Crystal & Symmetry & Case & Theory & Remark & log₁₀(N$_{vac}$/N$_{host}$) for a trapped B fraction of 0.5 at T = 100 °C & log₁₀(N$_{vac}$/N$_{host}$) for a trapped B fraction of 0.5 at T = 400 °C & log₁₀(N$_{vac}$/N$_{host}$) for a trapped B fraction of 0.5 at T = 800 °C \\
\hline
tetragonal IrO$_{2}$ & P4$_{2}$/mnm & one B atom captured by the Ir monovacancy & r2SCAN+rVV10 on rescaled r2SCAN geometries & not checked against measurements & -67.1 & -37.5 & -23.8 \\
tetragonal Ti$_{2}$N & P4$_{2}$/mnm & one B atom captured by the Ti monovacancy & RPBE on rescaled r2SCAN geometries & not checked against measurements & -3.0 & -1.7 & -1.0 \\